Calculated properties

When Al5Sb3Te3 (space group Pmm2) is calculated with PBEsol, the K0 is 37 GPa.
When MgLuCuP2 (space group P3m1) is calculated with PET-MAD-S 1.6 (machine-learned potential), the Hill shear modulus is 44.99 GPa, the VRH Young's modulus is 111.0 GPa, the stiffness matrix element C11 is 166.6 GPa, the stiffness matrix element C12 is 47.94 GPa, the stiffness matrix element C13 is 43.12 GPa and the stiffness matrix element C33 is 74.58 GPa.